* wurtzite GaN, Li at the Ga position neighboring Zn at the Ga position (LiGa–ZnGa), charge -1, spin 1, about Cs symmetry, nucleus: Ga with 4 N at 1.92 to 1.95 Å, 1.95 Å from the atom with the most spin: DD-PBE0 on HSE06 geometries (remark: the isotropic part lacks core polarization) isotropic ⁶⁹Ga hyperfine coupling a -46.2 MHz, axial ⁶⁹Ga hyperfine coupling b (A∥ = a + 2b) 1.22 MHz
* beta-Ga$_2$O$_3$ (C2/m), Li at the Ga position neighboring Si at the Ga position (LiGa–SiGa), charge 0, spin 1/2, on the Ga site with 4 O at a mean 1.84 Å and the Ga site with 4 O at a mean 1.84 Å, about C1 symmetry, nucleus: Ga with 6 O at 1.93 to 2.08 Å, 2.01 Å from the atom with the most spin: r2SCAN on HSE06 geometries (remark: the isotropic part lacks core polarization; in a test radical the isotropic part was over 25% off the all-electron value) isotropic ⁶⁹Ga hyperfine coupling a -58.6 MHz, axial ⁶⁹Ga hyperfine coupling b (A∥ = a + 2b) -0.69 MHz
* zinc-blende GaAs (F$\bar{4}$3m), Fe interstitial (Fe$_\text{i}$), charge +2, spin 2, about C3v symmetry, nucleus: Ga with 4 As at 2.44 to 2.51 Å, 5.12 Å from the atom with the most spin: DFT-HSE06 (remark: the isotropic part lacks core polarization) isotropic ⁶⁹Ga hyperfine coupling a -9.07 MHz, axial ⁶⁹Ga hyperfine coupling b (A∥ = a + 2b) -0.38 MHz